Simulation summary

At the DD-PBE0 on HSE06 geometries level, Si_Hf in m-hafnium dioxide (charge +1, spin 1/2, about C1 symmetry, nucleus: Hf with 7 O at 2.05 to 2.23 Å, 2.19 Å from the atom with the most spin) (remark: the isotropic part lacks core polarization) shows a Hf-177 isotropic HFCC of -8.52 MHz and a dipolar ¹⁷⁷Hf hyperfine coupling constant T (A∥ = a_iso + 2T) of 0.28 MHz.